formula	space group	case	experiment	functional	remark	result
tetragonal LiYF₄ (lithium yttrium fluoride)	I4₁/a	-	band gap = 10.0 eV (scheelite)	HSE06	-	theoretical min. direct gap 10.29 eV
trigonal Hf1 S2 Ta1 Te2	P3m1	-	-	HSE06+D3(BJ)	-	electronic density of states near the Fermi level (within about 0.4 eV) 0.368 states/eV per atom
Au2Cu	I4/mmm	Ag substituting for Au, 1 in 18	-	PBEsol+D3(BJ)-ATM	-	energy of substitution 0.0 eV
tetragonal Cu2 Ir1 Ni1	P4mm	-	-	MGGAC	-	electronic density of states near the Fermi level (within about 0.2 eV) 0.963 states/eV per atom; ⟨vF⟩ 2.842 10⁵ m/s
monoclinic Mo1 Pd1 Se6 Zr1	Cm	Vac_{Se}× center (site 1 of 6), 27-atom cell, from the pure elements	-	r²SCAN+rVV10	-	energy of formation 1.3 eV
tetragonal As1 Co1 Nb4	P4/mcc	As_{Nb}× center, 24-atom cell, from the pure elements	-	PET-OMat-S (machine-learned potential)	-	energy of formation 0.1 eV
Cu3PS2Se2	Pmn21	Te substituting for Se (site 1 of 2), 1 in 8	-	vdW-DF-C09	-	theoretical largest spacing between adjacent energy levels near the Fermi level 0.508 eV; theoretical HOMO-LUMO gap 0.508 eV
monoclinic Se1 Sn1 Te1	C2/m	-	-	HSE06	doubtful: it includes the strain energy of another functional's geometry	formation energy -0.2 eV per atom